Calculated properties

Calculations on Bi2CuO4 (I4/mmm) with r²SCAN yield a single-crystal elastic constant C11 of 243 GPa, a single-crystal elastic constant C12 of 157 GPa, a single-crystal elastic constant C13 of 82.7 GPa, a single-crystal elastic constant C33 of 215 GPa, a single-crystal elastic constant C44 of 37.3 GPa and a single-crystal elastic constant C66 of 104 GPa.

Calculations on Y3Ir2Si4 (C2/m) with r²SCAN yield a single-crystal elastic constant C44 of 64.0 GPa, a single-crystal elastic constant C55 of 60.5 GPa, a single-crystal elastic constant C66 of 98.2 GPa, a single-crystal elastic constant C15 of 15.7 GPa, a single-crystal elastic constant C25 of 0.6 GPa and a single-crystal elastic constant C35 of -33.4 GPa.

Calculations on BaAlSiF (P4/nmm) with r²SCAN yield a single-crystal elastic constant C11 of 101 GPa, a single-crystal elastic constant C12 of 33.7 GPa, a single-crystal elastic constant C13 of 38.9 GPa, a single-crystal elastic constant C33 of 74.1 GPa, a single-crystal elastic constant C44 of 35.4 GPa and a single-crystal elastic constant C66 of 32.4 GPa.

Calculations on gurimite (barium orthovanadate) with r²SCAN yield a single-crystal elastic constant C11 of 113 GPa, a single-crystal elastic constant C12 of 53.0 GPa, a single-crystal elastic constant C13 of 56.4 GPa, a single-crystal elastic constant C33 of 166 GPa, a single-crystal elastic constant C44 of 37.0 GPa and a single-crystal elastic constant C14 of -5.3 GPa.

Calculations on LaNiAu (C2/m) with r²SCAN yield a single-crystal elastic constant C11 of 127 GPa, a single-crystal elastic constant C12 of 82.8 GPa, a single-crystal elastic constant C13 of 78.1 GPa, a single-crystal elastic constant C22 of 119 GPa, a single-crystal elastic constant C23 of 69.3 GPa and a single-crystal elastic constant C33 of 99.0 GPa.

With r²SCAN, we obtain for AuPO4 (C2/c) a single-crystal elastic constant C44 of 18.1 GPa, a single-crystal elastic constant C55 of 55.9 GPa, a single-crystal elastic constant C66 of 28.2 GPa, a single-crystal elastic constant C15 of -29.4 GPa, a single-crystal elastic constant C25 of 10.8 GPa and a single-crystal elastic constant C35 of -28.4 GPa.

Calculations on Ni(VO)2(PO4)2 (P2_1/c) with r2SCAN+U yield a single-crystal elastic constant C11 of 221 GPa, a single-crystal elastic constant C12 of 78.8 GPa, a single-crystal elastic constant C13 of 86.3 GPa, a single-crystal elastic constant C22 of 160 GPa, a single-crystal elastic constant C23 of 52.8 GPa and a single-crystal elastic constant C33 of 155 GPa.

With r2SCAN+rVV10, we obtain for C8H14N4OS (P-1) a single-crystal elastic constant C11 of 26.0 GPa, a single-crystal elastic constant C12 of 10.0 GPa, a single-crystal elastic constant C13 of 7.6 GPa, a single-crystal elastic constant C22 of 17.2 GPa, a single-crystal elastic constant C23 of 6.9 GPa and a single-crystal elastic constant C33 of 18.5 GPa.